Computed values

BaAgGa3 (Fmm2, orthorhombic) by r2SCAN+D4 → volume per atom 22.6 Å3/atom
Na2LiZr3Rh3Sn3 (Imm2, orthorhombic) by SG4 → volume per atom 17.3 Å3/atom
Co2NbSi2 (I4/mmm, tetragonal), (100) biaxial strain, ε = +1.6% by PBEsol → lowest zone-center optical phonon frequency (negative if imaginary) 145.1 cm⁻¹
FeSi2 (P4/mmm, tetragonal), under uniaxial strain of -2% in the [001] direction by HSEsol → computed VBM–CBM gap 0.00 eV [lab value: unstrained FeSi2 (orthorhombic β, Cmce): band gap 0.85 eV (298 K, direct)]
Cu2B2STeSe2 (C2, monoclinic) by Hartree-Fock (remark: doubtful: it includes the strain energy of another functional's geometry) → mixing energy relative to Cu2B2SSe3 and Cu2B2STe3 in the C2 structure 17.90 meV/atom
CdMgSTe (Pmm2), -0.75% biaxial strain in the (100) plane by r2SCAN → strain energy 0.777 meV/atom, mean in-plane stress (negative in compression) -0.576 GPa
RbPtO6I (P312, trigonal), (11-20) biaxial strain, ε = +1.6% by PBEsol (remark: without LO-TO splitting) → ω_max(Γ) 639 cm⁻¹
In3Al2GaSb6 (P31m) by r2SCAN → lowest zone-center optical phonon frequency (negative if imaginary) 38.45 cm⁻¹